First-principles data

## Ba2ScTaO6 (P4/mmm)
DFT (PBEsol) results
incompressibility: 159 GPa

## S<sub>6</sub>TeZn<sub>7</sub> (Imm2)
DFT (PBEsol) results
incompressibility: 73 GPa

## OSc<sub>4</sub>Se<sub>3</sub> (Cmmm)
MACE-MPA-0 (machine-learned potential) results
incompressibility: 80 GPa

## B<sub>2</sub>MgSe<sub>4</sub> (I4/m)
PET-OMat-S+D3(BJ) (machine-learned potential) results
incompressibility: 33 GPa

## MoNb<sub>2</sub>Ti (Cmm2)
DFT (PBEsol) results
incompressibility: 178 GPa

## FeW<sub>3</sub> (Fm-3m)
SevenNet-l3i5 (machine-learned potential) results
remark: not the ground state
incompressibility: 254 GPa

## As<sub>3</sub>In<sub>6</sub>P<sub>2</sub>Sb (P-4m2)
DFT (PBEsol) results
incompressibility: 56 GPa

## NbO<sub>6</sub>ScSr<sub>2</sub> (C2/m)
DFT (PBEsol) results
incompressibility: 160 GPa

## Al<sub>2</sub>AsCuSe<sub>2</sub> (I-4m2)
LDA+U results
incompressibility: 76 GPa

## Al<sub>2</sub>S<sub>2</sub>Te (C2/m)
PET-MAD-S 1.6+D3(BJ) (machine-learned potential) results
incompressibility: 29 GPa

## Se<sub>2</sub>Te<sub>4</sub>Ti<sub>3</sub> (P-3m1)
r2SCAN+D3(BJ) results
incompressibility: 34 GPa

## Co<sub>4</sub>Cu<sub>3</sub>Ge<sub>2</sub> (P-3m1)
DFT (PBEsol) results
incompressibility: 204 GPa

## SrYZn<sub>4</sub> (Immm)
MACE-MPA-0 (machine-learned potential) results
incompressibility: 43 GPa

## AlGa<sub>5</sub>Sb<sub>6</sub> (C222)
DFT (PBEsol) results
incompressibility: 52 GPa

## AsAuTe<sub>4</sub> (C2/m)
PET-OMat-S (machine-learned potential) results
incompressibility: 23 GPa

## MgPbS<sub>4</sub>Sr<sub>2</sub> (P2/m)
PET-OMAD-S (machine-learned potential) results
incompressibility: 57 GPa

## Ag<sub>3</sub>AuPd<sub>4</sub> (R-3m)
SevenNet-l3i5 (machine-learned potential) results
incompressibility: 138 GPa

## CaClO<sub>6</sub>Tl (P312)
DFT-LDA results
incompressibility: 102 GPa

## Al<sub>3</sub>CuNiPdY<sub>3</sub> (P-6)
DFT (PBEsol) results
incompressibility: 97 GPa

## HfMoN<sub>4</sub>Ti<sub>2</sub> (P3m1)
DFT (PBEsol) results
incompressibility: 301 GPa

## Be<sub>4</sub>CdMgTe<sub>6</sub> (P3m1)
SevenNet-0 (machine-learned potential) results
incompressibility: 45 GPa

## Cu<sub>3</sub>Ti (Pm-3m)
DFT-LDA results
remark: doubtful
incompressibility: 163 GPa

## Ca2CN2I2 (C2/m)
vdW-DF-C09 results
incompressibility: 25 GPa

## C<sub>6</sub>NbTa<sub>2</sub>V<sub>3</sub> (P-3m1)
DFT (PBEsol) results
incompressibility: 324 GPa

## AlBAsSb (Pmm2)
PET-MAD-S 1.6 (machine-learned potential) results
incompressibility: 76 GPa

## Mg<sub>3</sub>NZn (Pm-3m)
SevenNet-0 (machine-learned potential) results
incompressibility: 52 GPa

## Mg3PbSe4 (Pmmm)
PET-OMat-S (machine-learned potential) results
incompressibility: 54 GPa

## GeHfTe (P4/nmm)
DFT (PBEsol) results
incompressibility: 106 GPa

## Cd<sub>3</sub>Mg<sub>2</sub>O<sub>6</sub>Zn (P1)
DFT (PBEsol) results
incompressibility: 114 GPa

## Cd<sub>2</sub>S<sub>2</sub>TeZn (Imm2)
DFT (PBEsol) results
incompressibility: 57 GPa

## AlGaO<sub>6</sub>Si<sub>2</sub> (P31m)
MACE-MPA-0+D3(BJ) (machine-learned potential) results
incompressibility: 153 GPa

## Co<sub>3</sub>MoTi<sub>3</sub>V<sub>3</sub>W<sub>2</sub> (Imm2)
DFT (PBEsol) results
incompressibility: 221 GPa